Simulation summary

| Formula | Theory | Energy from the start [eV] |
|---|---|---|
| Si defect model 879892 (atoms added: 1 As and 2 Ga, atoms removed: 1 Si) | r²SCAN | -0.52 |